{"formula": "TaLu2LaO7", "sg": "#63", "case": "ε_biax = +1.5% in the (001) plane", "xc": "SCAN+rVV10", "calculated band gap E_g [eV]": 3.9}
{"formula": "ZrPbSi2O7", "sg": "#5", "case": "at the lattice parameters of CaZrSi2O7", "xc": "DFT-HSE06", "calculated band gap E_g [eV]": 5.0}